Within r²SCAN+rVV10//rev-vdW-DF2, the reaction ZrI* + H* → Zr* + HI* on Al-terminated D023-ZrAl3(110) (remark: the same calculation in rev-vdW-DF2 missed its lab check; no saddle was found on the path) is found to have an energy of the proposed path's top above the separately adsorbed reactants of 2.72 eV.